reaction of SiH₂Cl₂ with CH₃SH to form SiH₂ClSCH₃ and HCl in the gas phase by ωB97M-V//ωB97X-D3(BJ) → κ_Eckart (highest TS, 100 °C) 1.2, κ_Eckart (highest TS, 200 °C) 1.1, κ_Eckart (highest TS, 300 °C) 1.1, κ_Eckart (highest TS, 400 °C) 1
gas-phase reaction RuOF₄ + (CH₃)₃CNH₂ → RuO((CH₃)₃CNH)F₃ + HF by ωB97M-V//ωB97X-D3(BJ) → κ_Eckart (highest TS, 100 °C) 1, κ_Eckart (highest TS, 200 °C) 1, κ_Eckart (highest TS, 300 °C) 1, κ_Eckart (highest TS, 400 °C) 1
gas-phase conversion of SiH₃N(CH₃)₂ to CH₃N(CH₃)SiH₂SiCl₃ via silylation by Si₂Cl₆ with release of SiHCl₃ by ωB97M-V//ωB97X-D3(BJ) → κ_Eckart (highest TS, 100 °C) 1, κ_Eckart (highest TS, 200 °C) 1, κ_Eckart (highest TS, 300 °C) 1, κ_Eckart (highest TS, 400 °C) 1